Computed values

Compound; Symmetry; Case; Theory; Remark; Result
Ga4P3Sb; R3m; -; PET-OMAD-S (machine-learned potential); without LO-TO splitting; highest zone-center phonon 360 cm⁻¹
lead tin iodide PbSnI₄; R3̄m, rhombohedral; (0001) plane strained biaxially by +1.5%; rev-vdW-DF2; -; strain normal to the (0001) plane -1.406 %
intermetallic Ru₆Ir; P3̄m1, trigonal; (101̄0) plane strained biaxially by +0.8%; SevenNet-0 (machine-learned potential); -; "energy relative to the unstrained cell 0.750 meV/atom; mean in-plane stress, positive in tension 1.042 GPa"
indium aluminum nitride InAlN₂; P3m1, trigonal; +1.5% biaxial strain parallel to (0001), zero out-of-plane strain; DFT-LDA; -; lowest optical phonon at the zone centre (negative if imaginary) 149.0 cm⁻¹